compound  symmetry  system  method  remark  result
Ga3BAs4  P-43m  -  GGA-PBE  -  orientationally averaged effective hole mass (harmonic average) 0.110 m_0; Γ-point frequency of the computational cell's topmost phonon branch 501.1 cm-1; ΔE_mix vs. F-43m BAs and F-43m GaAs 114.5 meV per atom
Zn2Cd3S4Te  I-4m2  -  GGA-PBEsol  -  orientationally averaged effective hole mass (harmonic average) 0.484 m_0; ΔE_mix vs. I-4m2 Zn5S4Te and I-4m2 Cd5S4Te 12.38 meV per atom
PbBr2  Pnma  atomically thin sheet, 2L  rev-vdW-DF2  doubtful  orientationally averaged effective hole mass (harmonic average) 1.288 m_0
Ga2AlPAs2  I-4m2  -  r²SCAN  -  orientationally averaged effective hole mass (harmonic average) 0.208 m_0
Hf2ZrTiO8  C222  -  GGA-PBEsol  doubtful  orientationally averaged effective hole mass (harmonic average) 2.791 m_0
Sn3S4Se2  Cm  -  DFT-LDA  -  orientationally averaged effective hole mass (harmonic average) 1.065 m_0
GaAlSb2  Cm  -  GGA-PBEsol  -  orientationally averaged effective hole mass (harmonic average) 0.097 m_0
InBPSb  P3m1  -  WC  doubtful: the gap is so narrow that the bands may be inverted  orientationally averaged effective hole mass (harmonic average) 0.185 m_0
Bi3SbSeTe5  Cm  atomically thin sheet, 3L  optB88-vdW  -  orientationally averaged effective hole mass (harmonic average) 0.510 m_0
YInH6O6  P-6  -  AM05  doubtful  orientationally averaged effective hole mass (harmonic average) 1.131 m_0
Ti4PdPt3SnSi3  R3m  -  GGA-PBEsol  -  orientationally averaged effective hole mass (harmonic average) 0.773 m_0; ΔE_mix vs. P-43m Ti4PdPt3Sn4 and P-43m Ti4PdPt3Si4 19.08 meV per atom
GaAlTeO6  P-42_1m  -  GGA-PBE  -  orientationally averaged effective hole mass (harmonic average) 1.435 m_0; G_Hill 110.7 GPa; Hill Young's modulus E_H 277.6 GPa; elastic modulus C11 255.2 GPa; elastic modulus C12 140.6 GPa
Li2MgC2O6  P-1  -  GGA-PBEsol  doubtful  orientationally averaged effective hole mass (harmonic average) 3.952 m_0
Cd3Zn2S3Se2  R3m  -  r²SCAN  -  orientationally averaged effective hole mass (harmonic average) 0.416 m_0
AlB3N2P2  P2_1/m  -  optB88-vdW  -  orientationally averaged effective hole mass (harmonic average) 0.490 m_0
Sn2SSe3  P2_1/m  atomically thin sheet, layer number N = 1  PBE+D3(BJ)  -  orientationally averaged effective hole mass (harmonic average) 0.353 m_0
BaSrHfSnO6  P2/m  -  GGA-PBEsol  -  orientationally averaged effective hole mass (harmonic average) 1.128 m_0
Mg4AsBrCl4  Amm2  -  GGA-PBEsol  doubtful  orientationally averaged effective hole mass (harmonic average) 4.451 m_0
Hf4S4TeSe3  P1  -  PBE+D3(BJ)  doubtful: it relaxed to a cell whose proportions differ from the given one's by over 8%  orientationally averaged effective hole mass (harmonic average) 0.291 m_0; ΔE_mix vs. C2/m HfSSe and C2/m HfSTe 5.467 meV per atom
In3Al3P3SbAs2  P31m  -  LAK  -  orientationally averaged effective hole mass (harmonic average) 0.243 m_0
Sc2AlN3  P2_1/m  -  GGA-PBE  -  orientationally averaged effective hole mass (harmonic average) 0.445 m_0
Na2S3  Cmc2_1  -  GGA-PBEsol  -  orientationally averaged effective hole mass (harmonic average) 1.352 m_0
alpha-HgI2  P4_2/nmc  atomically thin sheet, layer number N = 1  GLLB-SC  doubtful  orientationally averaged effective hole mass (harmonic average) 0.821 m_0
In2AlGaO6  R3  -  GGA-PBE  doubtful  orientationally averaged effective hole mass (harmonic average) 2.019 m_0
NaLi2N3C3O3  Cm  -  GGA-PBE  doubtful  orientationally averaged effective hole mass (harmonic average) 2.514 m_0
CsRbLiInCl6  F-43m  -  GGA-PBEsol  doubtful  orientationally averaged effective hole mass (harmonic average) 1.317 m_0
K2SiO3  Cmcm  -  DFT-LDA  doubtful  orientationally averaged effective hole mass (harmonic average) 1.516 m_0
YLu3Ni4Sb4  P-43m  -  r²SCAN  -  orientationally averaged effective hole mass (harmonic average) 0.214 m_0; Γ-point frequency of the computational cell's topmost phonon branch 215.2 cm-1; ΔE_mix vs. F-43m LuNiSb and F-43m YNiSb 2.512 meV per atom
Zn3STe2  Cm  -  GLLB-SC  -  orientationally averaged effective hole mass (harmonic average) 0.241 m_0
MgZnO2  R-3m  -  GGA-PBEsol  -  orientationally averaged effective hole mass (harmonic average) 1.063 m_0
3R-WS2  R3m  sheet, 2 layers  DFT-LDA  -  orientationally averaged effective hole mass (harmonic average) 0.910 m_0
MgCd2Hg3S6  Cm  -  r²SCAN  -  orientationally averaged effective hole mass (harmonic average) 0.253 m_0; Γ-point frequency of the computational cell's topmost phonon branch 332.8 cm-1; ΔE_mix vs. R3m CdHgS2 and R3m MgHgS2 -0.117 meV per atom